Calculated properties

With DFT-PBE, we obtain for Hf4TiCN4 in R3m (-4.5% biaxial strain in the (0001) plane) a density of states within about 0.2 eV of the Fermi energy of 0.274 states/eV per atom.

Calculations on NaLiCo2O4 in Pmm2 ([001] axis strained uniaxially by -1.6%) with DFT-PBE yield a theoretical energy gap of 0.00 eV.